Calculated properties

monoclinic ordered Cs3CuSiTe3.5Se0.5 in No. 6 was studied in Boltzmann equation in the hybrid HSE06, where its mean width of the phonons, as a share of their frequency, at 300 K by the Boltzmann equation in HSE06 equals 9.85 %.
K6MgCl8 in Cmce was studied in Boltzmann equation in the hybrid HSE06, where its mean width of the phonons, as a share of their frequency, at 300 K by the Boltzmann equation in HSE06 equals 13.76 %.
CrVO2(OH)2 in C2/m (temperature: 300) was studied in Boltzmann equation in the hybrid HSE06+D3, where its mean width of the phonons, as a share of their frequency, at 300 K by the Boltzmann equation in HSE06 equals 0.46 % and its share of the lattice thermal conductivity that is tunnelling between modes at 300 K by the Boltzmann equation in HSE06 equals 0.20 %.
Cs2SnTe3 in P-1 (temperature: 300) was studied in Boltzmann equation in the hybrid HSE06, where its mean width of the phonons, as a share of their frequency, at 300 K by the Boltzmann equation in HSE06 equals 9.39 %.